First-principles data

gas-phase dissociative ionization e⁻ + RhCp(PH3) → RhCp + PH3⁺ + 2 e⁻; CCSD(T)//ωB97X-D3(BJ) (remark: not checked against measurements; a ground state's spin is unsure); minimum energy thermochemically required for the reaction at 0 K: 11.45 eV
amorphous SiO$_2$ surface with 1.4 free OH/nm², etch step (*O)SiF3 + HF(g) + H2O(g) → *OH + H2O(g) + SiF4(g) (HF breaking the last Si-O back bond, with H2O as the proton's relay; once the site has reacted with 2 HF), at the Si atom initially coordinated to three F at 1.56, 1.57 and 1.58 Å and one O at 1.59 Å, breaking the 1.59 Å bond, 1.45 nm² supercell; transition-state theory on rev-vdW-DF2//r²SCAN+rVV10 (remark: r2SCAN+rVV10 missed its lab check on barriers; one patch of a glass that a learned potential made; one site of one small amorphous model; the products lie above the transition state; the surface is metastable, as it has a lower form); log₁₀[k(25 °C)/s⁻¹] for reaction from the adsorbed complex: 4.0; log₁₀[k(250 °C)/s⁻¹] for reaction from the adsorbed complex: 7.0; log₁₀[k(600 °C)/s⁻¹] for reaction from the adsorbed complex: 8.5
RhCl(PF3)2 adsorbed on Rh(111) with an Al precoverage of 11.4 nm⁻², 1.57 nm² of surface per periodic cell; RPBE//rev-vdW-DF2 (remark: the same calculation in rev-vdW-DF2 missed its lab check on clean surfaces; the surface itself rearranges; the layer rearranges into a lower form than its reference; an adsorbed state may be short-lived; it may split as it lands; the search may have missed a lower arrangement of the layer); adsorbate binding energy (negative = attractive): -3.26 eV
non-crystalline In-Ga oxide of metal composition In:Ga = 1:2, Ga atom (bonded to 5 O at 1.89 to 2.13 Å), defect-free quenched configuration #5; LAK on r²SCAN geometries (remark: such values missed their lab check; a learned potential made the glass); quadrupole interaction constant C_Q of the ⁷¹Ga nucleus: -14.0 MHz
amorphous SiOC (9 at.% C, no H, modeled as Si$_{42}$C$_{10}$O$_{64}$), reaction Si-O + HBr → Si-Br + H-O of one molecule with one Si-O bond, lowest obtained in a survey of bonds of the same type; r²SCAN on r²SCAN+rVV10 geometries (remark: the same calculation in r2SCAN+rVV10 missed its lab check on reaction energies; the glass is a bond-switching model); reaction energy relative to the gas-phase molecule and the pristine glass (negative = exothermic): -0.78 eV
an O vacancy near the interface of amorphous SiO2 on β-Ga2O3(-201), 2.9 Å into the β-Ga2O3 from interface 1, total charge +1, reaction: H in the O vacancy → the vacancy + H on a nearby anion; HSE06 + transition-state theory with a kT/h prefactor (remark: one path at one site in one model; not checked against measurements); log₁₀ of the forward reaction rate (s⁻¹) including zero-point energy at 125 °C: -13.6; log₁₀ of the forward reaction rate (s⁻¹) including zero-point energy at 400 °C: -2.5; log10 of the backward rate constant in s⁻¹, including ZPE correction, at 125 °C: -3.5; log10 of the backward rate constant in s⁻¹, including ZPE correction, at 400 °C: 3.4
interstitial fluorine in amorphous indium gallium zinc oxide (In:Ga:Zn = 4:2:3); HISS (remark: a learned potential made the glass; not checked against measurements; a lower hop is often missed; one hop doesn't show how mobile it is); site-to-site standard deviation of the lowest single-hop migration barrier of F in charge state -1: 0.64 eV
F_O defect in amorphous InGaZnO$_4$ with a low mass density of 5.24 g cm⁻³, site: O, original bond lengths: O–Zn 1.99 and 2.00 Å, O–In 2.05 and 2.16 Å; HISS (remark: a learned potential made the glass; not checked against measurements; one site in one model; one of its charges may have a lower form; the ion has left its site, so it's more like an interstitial near a neutral vacancy; includes a lasting rearrangement of the glass); (−/+) level's depth below the conduction band minimum: 0.00 eV